First-principles data

monoclinic zirconium sulfide ZrS3 (001) surface (P21/m, monoclinic), 2 S termination above Zr, from the bulk band edges | r2SCAN+rVV10 | electron affinity: 4.85 eV
hexagonal potassium hafnium hydride K2HfH6 (P-62m, hexagonal), Ta-for-Hf substitution (TaHf) | r2SCAN with HSE06 band edges | unpaired-electron count n_unp at a net charge of +1: 0.00 | unpaired-electron count n_unp at a net charge of 0: 1 | unpaired-electron count n_unp at a net charge of -1: 0.00
hexagonal bismuth tantalum oxide BiTa7O19 (0001) surface (P-6c2, hexagonal), a half layer of O termination above O, from the bulk band edges | HSE06 | E_vac − E_VBM: 10.18 eV
orthorhombic intermetallic YPdAu2 (010) surface (Pmmn, orthorhombic), 2 Au termination above YPd | r2SCAN | work function φ: 4.97 eV
monoclinic HfO2 (P21/c, monoclinic), C-for-O substitution complexed with a Sr-for-Hf substitution (CO–SrHf) | r2SCAN (remark: C_O–Sr_Hf(+4) may not be converged) | metastable transition level (4+/3+) above E_v: 2.07 eV
Rb2CuVS4 (Fddd), neutral Cu vacancy, Cu-rich | r2SCAN+rVV10 | formation energy of the unrelaxed defect: 2.10 eV
CuCoF4 (Cmmm), (111) surface, ending in 2 F over CuCo, from the bulk band edges | HSE06 | electron affinity: 4.84 eV
Ag3InAl2Se6 (I-4), (110) surface, ending in Se over Ag3Al3Se4, from the bulk band edges | HSE06 | E_vac − E_VBM: 6.29 eV
PdxRh1−xSi (x = 0.75) (Pnma, orthorhombic), configurationally random alloy | r2SCAN | formation energy per atom: -0.61 eV/atom
tetragonal magnesium gallium tin arsenide MgGa2SnAs4 (I-42m, tetragonal), vacant Sn site (VSn) | r2SCAN+rVV10 with HSE06 band edges (remark: further charges may be stable) | transition level (2+/0) above E_v: 0.52 eV | transition level (2+/0) below E_c: 0.64 eV | acceptor level (0/1−) above E_v: 0.81 eV | acceptor level (0/1−) below E_c: 0.35 eV | double acceptor level (1−/2−) above E_v: 0.97 eV | double acceptor level (1−/2−) below E_c: 0.20 eV
SmCu4Ag (F-43m), (111) surface, ending in Ag over Cu and, on the other side, ending in 3 Cu over Sm | r2SCAN | surface energy γ̄ (mean of top and bottom surfaces): 1.47 J/m² | mean tensile surface stress averaged over in-plane directions: 0.7 N/m
tetragonal Ba2GeSb4S10 (P42/mbc, tetragonal), Sn-for-Sb substitution (SnSb), site 8h at 0.13 0.41 0, in the growth that favours it most | r2SCAN+rVV10 with HSE06 band edges (remark: further charges may be stable) | formation energy at the VBM for charge state +1: 0.91 eV | formation energy at the VBM for charge state 0: 0.85 eV | formation energy at the VBM for charge state -1: 1.23 eV
orthorhombic barium neodymium nickel oxide BaNd2NiO5 (011) surface (Immm, orthorhombic), a half layer of Ba termination above O | r2SCAN+U (remark: 4f levels left out) | onset of empty surface states below the bulk CB edge: 0.27 eV | isotropic part of the surface stress tensor (positive for tension): 0.7 N/m
hexagonal La2O3, diffusion of interstitial In, charge state +3 | r2SCAN (remark: The lowest form's or the saddle's largest moves, in the smaller cell and then in HSE06, add up to over 0.8 Å, so HSE06's value is less sure; At the saddle that sets its barrier, HSE06 distorts the whole of the smaller supercell about twice as far as r2SCAN does) | E_m in the (0 0 1) plane: 1.45 eV | upper limit on E_mig for 3D diffusion: 2.76 eV
monoclinic barium titanium fluoride BaTi2F10 (C2/c, monoclinic), Ba self-interstitial (Ba_i) | r2SCAN with HSE06 band edges (remark: further charges may be stable) | double donor level (2+/1+) above E_v: 3.93 eV | double donor level (2+/1+) below E_c: 2.27 eV
CrVO4-type VPO4 (001) surface (Cmcm, orthorhombic), a half layer of V termination above O, from the bulk band edges | HSE06 | E_vac − E_VBM: 6.15 eV
cubic indium gallium phosphide In7GaP8 (F-43m, cubic), P on the In site (PIn), site 4a at 0 0 0 | HSE06 (remark: further charges may be stable) | double donor level (2+/1+) above E_v: 1.05 eV | double donor level (2+/1+) below E_c: 0.35 eV | donor level (1+/0) above E_v: 1.25 eV | donor level (1+/0) below E_c: 0.16 eV
Cu2InGaS4 (I-4), interstitial H | r2SCAN with HSE06 band edges | ZPL energy for hole capture by the -1 charge state: 1.05 eV | reorganization energy for hole capture by the q = -1 defect: 0.42 eV | ⟨ħω⟩ (h⁺ capture, initial q = -1): 21 meV | lower bound on the Huang–Rhys factor S for hole capture in charge state -1: 19.7 | ΔE_b (classical, nonradiative hole capture, q = -1): 0.24 eV | emission peak energy for radiative hole capture in charge state -1: 0.64 eV
monoclinic calcium zirconium oxide Ca2Zr3O8 (C2/m, monoclinic), Ce-for-Ca substitution (CeCa), in the growth that favours it most | r2SCAN with HSE06 band edges (remark: further charges may be stable) | formation energy at the VBM for charge state +2: -7.21 eV | formation energy at the VBM for charge state +1: -4.40 eV | formation energy at the VBM for charge state 0: 0.81 eV
L12 LuAl3 (Pm-3m), (100) surface, ending in LuAl over 2 Al and, on the other side, ending in 2 Al over LuAl | r2SCAN | surface energy γ̄ (mean of top and bottom surfaces): 1.41 J/m² | mean tensile surface stress averaged over in-plane directions: 1.8 N/m
orthorhombic LaMgB3O7 (110) surface (Cmme, orthorhombic), a half layer of BO termination above O, from the bulk band edges | HSE06 | E_vac − E_VBM: 8.89 eV
trigonal Fr3Lu(PO4)2 (P-3m1, trigonal), vacant O site (VO), site 2d at 1/3 2/3 0.87, in the growth that favours it most | r2SCAN with HSE06 band edges (remark: further charges may be stable) | ΔH_f (E_F = E_VBM + E_g/2): 1.03 eV
monoclinic Cu2CdSiSeS3 (Cm, monoclinic), vacant Cu site (VCu) | HSE06 | acceptor level (0/1−) above E_v: 0.12 eV | acceptor level (0/1−) below E_c: 1.97 eV
tetragonal intermetallic Mg4Ni (310) surface (I4/m, tetragonal), Mg termination above Mg and Ni | r2SCAN | isotropic part of the surface stress tensor (positive for tension): 1.1 N/m